Calculated properties

Calculations on an O atom (bonded to 3 In and 1 Zn; 3.22 Å from the defect) at interstitial H (charge -1; as a hydroxyl; nearest metals In at 2.7 Å, In at 2.8 Å, In at 2.9 Å, Ga at 2.9 Å and Ga at 2.9 Å) in amorphous oxide with a metal composition of In:Ga:Zn = 2:1:1 with r²SCAN (remark: such values missed their lab check; a learned potential made the glass; metals trap two of the electrons, and in HSE06 such forms are almost never as stable as charge +1; includes a lasting rearrangement of the glass) yield a C_Q(¹⁷O) of 1.50 MHz and an EFG tensor asymmetry of 0.87. With r²SCAN, we obtain for an O atom (bonded to 3 Ga at 1.83 to 1.92 Å) in a-Ga2O3 (defect-free, quenched sample 1) (remark: such values missed their lab check; a learned potential made the glass) a C_Q(¹⁷O) of 5.48 MHz and an EFG tensor asymmetry of 0.45. With HSE06 on r²SCAN geometries, we obtain for an O atom (bonded to 1 In, 1 Ga and 2 Zn; 2.95 Å from the defect) at an O vacancy (charge 0; the missing O was bonded to 1 Ga and 2 Zn; nearest metals Zn at 1.8 Å, Zn at 2.4 Å, Ga at 3.5 Å, Zn at 3.6 Å and Zn at 3.6 Å) in a-InGaZnO4 (remark: such values missed their lab check; a learned potential made the glass; it may ionize in a larger cell; includes a lasting rearrangement of the glass) a C_Q(¹⁷O) of -2.50 MHz. Calculations on an O atom (bonded to 1 In and 3 Zn at 1.98 to 2.10 Å) in amorphous In-Ga-Zn oxide (In:Ga:Zn = 1:1:2) (defect-free, quenched sample 2) with r²SCAN with semicore states (remark: such values missed their lab check; a learned potential made the glass) yield a C_Q(¹⁷O) of 4.06 MHz. Calculations on an O atom (bonded to 2 In, 1 Ga and 1 Zn at 1.87 to 2.37 Å) in amorphous oxide with a metal composition of In:Ga:Zn = 3:1:1 (defect-free, quenched sample 3) with r²SCAN with semicore states (remark: such values missed their lab check; a learned potential made the glass) yield a C_Q(¹⁷O) of 3.93 MHz. Calculations on an O atom (bonded to 2 In and 2 Zn; 2.67 Å from the defect) at an O vacancy holding two H (charge 0; as two H on metals; the missing O was bonded to 2 In and 1 Zn; nearest metals In at 2.1 Å, In at 2.1 Å, Zn at 2.2 Å, In at 3.2 Å and Zn at 3.2 Å) in amorphous In-Ga-Zn oxide (In:Ga:Zn = 5:1:3) with LAK on r²SCAN geometries (remark: such values missed their lab check; a learned potential made the glass) yield a C_Q(¹⁷O) of 3.09 MHz. Calculations on an O atom (bonded to 2 In and 1 Zn; 2.93 Å from the defect) at an O vacancy holding two H (charge +2; as one H on metal and a hydroxyl; the missing O was bonded to 4 In; nearest metals In at 2.1 Å, In at 2.3 Å, In at 2.6 Å, In at 2.6 Å and In at 3.3 Å) in amorphous oxide with a metal composition of In:Ga:Zn = 4:2:3 with HSE06 on r²SCAN geometries (remark: such values missed their lab check; a learned potential made the glass) yield a C_Q(¹⁷O) of 5.79 MHz. With HSE06 on r²SCAN geometries, we obtain for an O atom (bonded to 3 In; 3.41 Å from the defect) at interstitial H (charge -1; as a hydroxyl; nearest metals In at 2.2 Å, In at 2.4 Å, In at 2.5 Å, In at 3.0 Å and In at 3.4 Å) in amorphous In2O3 (remark: such values missed their lab check; a learned potential made the glass; it may ionize in a larger cell; metals trap two of the electrons, and in HSE06 such forms are almost never as stable as charge +1) a C_Q(¹⁷O) of 5.54 MHz. With HSE06 on r²SCAN geometries, we obtain for an O atom (bonded to 3 Ga; 2.67 Å from the defect) at an O vacancy (charge +2; the missing O was bonded to 1 Ga and 2 Zn; nearest metals Ga at 2.3 Å, Zn at 2.9 Å, Ga at 2.9 Å, Zn at 2.9 Å and Ga at 3.3 Å) in Ga-Zn-O in the amorphous phase (Ga:Zn at. ratio 5:1) (remark: such values missed their lab check; a learned potential made the glass) a C_Q(¹⁷O) of 7.12 MHz. With r²SCAN, we obtain for an O atom (bonded to 1 In, 2 Ga and 1 Zn; to 1 In and 2 Zn without the defect; 2.57 Å from the defect) at interstitial H (charge -1; as H on metal; nearest metals Zn at 1.6 Å, In at 2.0 Å, In at 3.3 Å, Ga at 3.4 Å and In at 3.6 Å) in amorphous In-Ga-Zn oxide (In:Ga:Zn = 2:2:1) (remark: such values missed their lab check; a learned potential made the glass; usually not the lowest form at this charge; includes a lasting rearrangement of the glass) a C_Q(¹⁷O) of -3.04 MHz and an EFG tensor asymmetry of 0.85. With r²SCAN, we obtain for an O atom (bonded to 4 In; 2.81 Å from the defect) at an O vacancy (charge +2; the missing O was bonded to 3 In and 1 Zn; nearest metals In at 2.4 Å, In at 2.5 Å, In at 2.6 Å, Zn at 2.8 Å and In at 3.5 Å) in amorphous In-Ga-Zn oxide (In:Ga:Zn = 3:1:2) (remark: such values missed their lab check; a learned potential made the glass) a C_Q(¹⁷O) of 2.93 MHz and an EFG tensor asymmetry of 0.52. With HSE06 on r²SCAN geometries, we obtain for an O atom (bonded to 1 In and 2 Ga at 1.86 to 2.20 Å) in amorphous oxide with a metal composition of In:Ga:Zn = 1:2:1 (defect-free, quenched sample 2) (remark: such values missed their lab check; a learned potential made the glass) a C_Q(¹⁷O) of 6.05 MHz. Calculations on an O atom (bonded to 1 In, 2 Ga and 1 Zn; 2.82 Å from the defect) at an O vacancy (charge 0; the missing O was bonded to 2 In, 1 Ga and 1 Zn; nearest metals Zn at 1.7 Å, Ga at 1.7 Å, In at 2.6 Å, In at 3.0 Å and In at 3.7 Å) in amorphous oxide with a metal composition of In:Ga:Zn = 3:2:1 with LAK on r²SCAN geometries (remark: such values missed their lab check; a learned potential made the glass) yield a C_Q(¹⁷O) of 1.87 MHz. With HSE06 on r²SCAN geometries, we obtain for an O atom (bonded to 2 In and 2 Zn; 3.26 Å from the defect) at interstitial H (charge +1; as a hydroxyl; nearest metals Zn at 2.3 Å, Zn at 2.5 Å, In at 2.5 Å, In at 2.7 Å and In at 2.9 Å) in amorphous oxide with a metal composition of In:Ga:Zn = 5:1:6 (remark: such values missed their lab check; a learned potential made the glass) a C_Q(¹⁷O) of -1.86 MHz. With LAK on r²SCAN geometries, we obtain for an O atom (bonded to 2 In and 2 Zn; 2.85 Å from the defect) at an O vacancy (charge +2; the missing O was bonded to 1 In and 3 Zn; nearest metals In at 2.1 Å, Zn at 2.3 Å, Zn at 2.7 Å, Zn at 3.1 Å and Zn at 3.2 Å) in In-Zn-O in the amorphous phase (In:Zn at. ratio 1:3) (remark: such values missed their lab check; a learned potential made the glass) a C_Q(¹⁷O) of -3.13 MHz. Calculations on an O atom (bonded to 1 In and 3 Zn; 3.46 Å from the defect) at interstitial H (charge -1; as a hydroxyl; nearest metals Zn at 2.4 Å, Zn at 2.5 Å, Zn at 2.5 Å, Zn at 2.6 Å and Zn at 2.7 Å) in In-Zn-O in the amorphous phase (In:Zn at. ratio 1:5) with LAK on r²SCAN geometries (remark: such values missed their lab check; a learned potential made the glass; metals trap two of the electrons, and in HSE06 such forms are almost never as stable as charge +1; includes a lasting rearrangement of the glass) yield a C_Q(¹⁷O) of -1.79 MHz.